DFT results

Formula & Space group & Theory & Result \\
\hline
KPbGaF$_{6}$ & P312 & DFT-r2SCAN & effective mass of holes in the a–b plane 5.3 mₑ; c-axis hole mass m$_{h}$,c 33 mₑ \\
C$_{20}$H$_{20}$N$_{6}$NiO$_{10}$ & P$\bar{1}$ & r2SCAN+rVV10 & valence-band hole effective mass at an angle of 3° to the reciprocal axis a* 28 mₑ; m$_{h}$* (4° from b) 44 mₑ \\
C3H2AgN3O3 & P2_1/c & r2SCAN+rVV10 & hole band mass in a direction inclined at 2° to [100] 4.5 mₑ; m$_{h}$* along b 32 mₑ \\
Na$_{2}$BaSiS$_{4}$ & I$\bar{4}$2m & r2SCAN+rVV10 & effective mass of holes in the a–b plane 1.4 mₑ; c-axis hole mass m$_{h}$,c 1.7 mₑ \\